We ran PBE+D3(BJ) on orthorhombic ordered W$_{0.25}$Mo$_{0.75}$S$_{1.5}$Se$_{0.5}$ in Pmm2 (remark: doubtful) and found that its mean electron mass is 0.57 electron masses.